Calculated properties

tetragonal P42/nmc phase of ZrO2 with 12.5% Ge on cation sites, the dopants filling neighbouring cation planes one after another, planes normal to the polar phase's c axis, Zr28Ge4O64 supercell, zero stress by DFT-r2SCAN (remark: not checked against measurements) -> smallest pseudocubic lattice constant 5.046 Å, intermediate-length cell edge in the pseudocubic setting 5.070 Å, largest pseudocubic lattice parameter 5.244 Å
WSi2 in I4/mmm, (001) surface, outer planes as cut: W/Si/Si/W at depths of 0.0/1.3/2.6/3.9 Å, axes: 3.2 × 3.2 × 7.9 Å by rev-vdW-DF2 (remark: not checked against measurements) -> surface energy γ (at mid-range chemical potentials) 4.57 J/m2, surface energy γ (Si-poor limit) 4.23 J/m2, surface energy γ (Si-rich limit) 4.91 J/m2
4H-silicon carbide, complex formed by substitutional P on the Si site and the O interstitial, 4H polytype, charge 0, spin 1/2, on the hexagonal site of Si, about Cs symmetry, nucleus: Si with 4 C at 1.84 to 1.88 Å, 2.75 Å from the atom with the most spin by r2SCAN on HSE06 geometries (remark: this charge is never the stable one; the isotropic part lacks core polarization) -> isotropic HFCC of ²⁹Si -18.9 MHz, anisotropic HF interaction constant b for ²⁹Si (defined by A∥ = a + 2b) -0.30 MHz
amorphous InGaZnO4 of low density (4.75 g/cm³), In atom (neighbours O at 2.07, 2.08, 2.09, 2.26 and 2.49 Å; nearest metal Ga at 3.21 Å; 2.81 Å from the defect) at interstitial H (charge +1; as a hydroxyl; nearest metals In at 2.7 Å, In at 2.8 Å, Zn at 2.9 Å, In at 3.2 Å and In at 3.6 Å) by DFT-r2SCAN (remark: such values missed their lab check, which had only other elements; a learned potential made the glass; includes a lasting rearrangement of the glass) -> ¹¹⁵In quadrupolar coupling constant C_Q 301 MHz, asymmetry parameter η of the electric field gradient tensor 0.72